Simulation summary

* dihafnium selenide (P4/nmm), (001) slab: r2SCAN+rVV10 work function Φ 3.8 eV
* CrCo$_{4}$ (I4/m), (121) slab: r2SCAN work function Φ 4.7 eV
* Zr$_{5}$RuSb$_{3}$ (P6$_{3}$/mcm), (0001) slab: r2SCAN work function Φ 3.4 eV
* NbAl$_{2}$ (P6$_{3}$/mmc), (21$\bar{3}$0) slab: r2SCAN work function Φ 4.1 eV
* V$_{6}$CrSi (Pm$\bar{3}$), (312) slab: r2SCAN work function Φ 3.9 eV
* TiTa$_{2}$B$_{2}$ (P4/mbm), (211) slab: r2SCAN work function Φ 4.0 eV
* Pd$_{3}$Ag$_{4}$ (Immm), (110) slab: r2SCAN work function Φ 4.8 eV
* LaGd$_{2}$Ni$_{9}$ (R$\bar{3}$m), (01$\bar{1}$2) slab: r2SCAN work function Φ 3.6 eV
* La$_{3}$Zn$_{11}$ (Immm), (123) slab: r2SCAN+rVV10 work function Φ 3.6 eV
* Ti$_{6}$IrZn (Pm$\bar{3}$), (111) slab: r2SCAN work function Φ 3.5 eV
* Zr$_{3}$ZnN (Cmcm), (130) slab: r2SCAN+rVV10 work function Φ 3.8 eV
* Eu$_{3}$H (P6$_{3}$/mcm), (11$\bar{2}$1) slab: r2SCAN work function Φ 2.8 eV
* Hf$_{2}$Be$_{2}$In (P4/mbm), (310) slab: r2SCAN work function Φ 4.3 eV
* YCoNi (Imma), (110) slab: r2SCAN work function Φ 3.2 eV
* Mg$_{3}$RhSn (Cmcm), (113) slab: PBEsol work function Φ 3.9 eV
* V2C (P-3m1), (0001) surface: r2SCAN work function Φ 4.8 eV